Simulation summary

r2SCAN+rVV10 gives At1 S1 Sr1 in #12 a closest S–S contact distance of 2.14 Å, a nearest-neighbour bond length d(Sr–S) of 3.00 Å and a nearest-neighbour bond length d(Sr–At) of 3.39 Å.
r2SCAN+rVV10 gives Ba2 Bi5 Pd3 in #72 a nearest-neighbour bond length d(Pd–Bi) of 2.74 Å and a nearest-neighbour bond length d(Ba–Bi) of 3.47 Å.
r2SCAN+rVV10 predicts that Ce1 Na2 S6 Sb2 in #12 has a nearest-neighbour bond length d(Sb–S) of 2.68 Å, a nearest-neighbour bond length d(Ce–S) of 2.69 Å and a nearest-neighbour bond length d(Na–S) of 2.88 Å.
r2SCAN gives Cr3 Mn1 Na3 S8 in #166 a nearest-neighbour bond length d(Mn–S) of 2.38 Å, a nearest-neighbour bond length d(Cr–S) of 2.42 Å and a nearest-neighbour bond length d(Na–S) of 2.83 Å.
r2SCAN predicts that Ge2 Ho2 In1 in #127 has a closest Ge–Ge contact distance of 2.51 Å, a nearest-neighbour bond length d(In–Ge) of 2.91 Å and a nearest-neighbour bond length d(Ho–Ge) of 2.94 Å.
r2SCAN+rVV10 gives C12H4Cl4O2 in #2 a nearest-neighbour bond length d(C–H) of 1.08 Å, a nearest-neighbour bond length d(C–O) of 1.22 Å, a closest C–C contact distance of 1.35 Å and a nearest-neighbour bond length d(C–Cl) of 1.71 Å.
r2SCAN+rVV10 predicts that Ca2 Cs2 S6 U1 in #12 has a nearest-neighbour bond length d(U–S) of 2.56 Å, a nearest-neighbour bond length d(Ca–S) of 2.82 Å and a nearest-neighbour bond length d(Cs–S) of 3.45 Å.
r2SCAN predicts that O11 Pb1 Ta4 in #155 has a nearest-neighbour bond length d(Ta–O) of 1.96 Å and a nearest-neighbour bond length d(Pb–O) of 2.48 Å.
r2SCAN gives Y5Ir4Sn in P4/mmm a nearest-neighbour bond length d(Y–Ir) of 2.92 Å and a closest Sn–Sn contact distance of 3.36 Å.
r2SCAN+U+rVV10 gives Bi1 Cr1 I6 Rb1 in #5 a nearest-neighbour bond length d(Cr–I) of 2.77 Å, a nearest-neighbour bond length d(Bi–I) of 3.01 Å and a nearest-neighbour bond length d(Rb–I) of 3.56 Å.
r2SCAN predicts that LaY2Ru in Cmcm has a nearest-neighbour bond length d(La–Ru) of 2.72 Å and a nearest-neighbour bond length d(Y–Ru) of 2.94 Å.
r2SCAN predicts that Cu1 Mn1 Ni14 in #123 has a closest Ni–Ni contact distance of 2.45 Å, a nearest-neighbour bond length d(Mn–Ni) of 2.48 Å and a nearest-neighbour bond length d(Ni–Cu) of 2.48 Å.